First-principles data

With HSE, we obtain for Na₂TaNbO₆ (P4/m) (remark: doubtful: it includes the strain energy of another functional's geometry) an enthalpy of mixing ΔH_mix from the P4/mbm end members NaNbO₃ and NaTaO₃ of 0.338 meV per atom.